Simulation summary

We ran LAK on r²SCAN geometries on an In atom (bonded to 5 O; to 6 O without the defect; 3.84 Å from the defect) at interstitial H (charge -1; as H on metal; nearest metals Ga at 1.5 Å, Ga at 2.5 Å, Zn at 2.8 Å, Ga at 3.3 Å and Ga at 3.4 Å) in low-density amorphous structure of InGaZnO4 at 5.53 grams per cubic centimetre (remark: such values missed their lab check, which had only other elements; a learned potential made the glass; usually not the lowest form at this charge; includes a lasting rearrangement of the glass) and found that its ¹¹⁵In quadrupolar coupling constant C_Q is 291 MHz.